First-principles data

| crystal | system | functional | remark | result |
|---|---|---|---|---|
| isolated slab with 5 metal-atom layers built from bulk ferroelectric Pca21 ZrO2 in the (111) orientation | polar c axis, coverage of 1 H2O per 46 Å² on each face | r²SCAN+rVV10 | not checked against measurements; it may have no barrier to the lower form; only metastable | average cation–OH bond length for 1-fold coordinated OH on the positive polar surface 2.04 Å; mean net charge from Bader analysis of OH with 1 cation neighbour on the polarisation's positive face -0.67 e; avg. OH–cation bond length (CN 2, positive polar face) 2.18 Å; average QTAIM charge of OH with 2 cation neighbors at the surface with positive polarization charge -0.70 e |
| isolated slab with 2 metal-atom layers built from bulk ferroelectric Pca21 HfO2 in the (111) orientation | spontaneous polarization along c, positive termination takes up 1 OH⁻ and negative termination 1 H⁺, both per 45 Å² | r²SCAN+rVV10 | not checked against measurements | average cation–OH bond length for 1-fold coordinated OH on the positive polar surface 1.97 Å; mean net charge from Bader analysis of OH with 1 cation neighbour on the polarisation's positive face -0.64 e |
| isolated slab with 8 metal-atom layers built from bulk ferroelectric Pca21 Hf0.5Zr0.5O2 in the (011) orientation | c is the polar axis, cation planes alternate between Hf and Zr, added ion pairs (H⁺ on the negative surface, OH⁻ on the positive), 1 per 1×2 cell of 75 Å² | r²SCAN+rVV10 | not checked against measurements | average cation–OH bond length for 1-fold coordinated OH on the positive polar surface 1.94 Å; mean net charge from Bader analysis of OH with 1 cation neighbour on the polarisation's positive face -0.64 e |